First-principles data

Crystal; System; Functional; Remark; Mean F-Ti ICOHP for added F bonded to 1 Ti [eV]; Mean F-Ti bond order (ICOBI) for added F bonded to 1 Ti
rearranged form of fluorinated rutile TiO2(110), with terminal F and bridging F, after replacing 0.9 O per nm² by 2 F each; surface unit cell of 1.15 nm²; r²SCAN+rVV10; "from a provisional projection; sensitive to the slab's thickness"; -6.83; 1.03